Formula & Symmetry & Functional & Lowest ω$_{opt}$(Γ) (< 0 if imaginary) [cm⁻¹] \\
\hline
Al2PAs & P-4m2 & PET-OMat-S (machine-learned potential) & 117.4 \\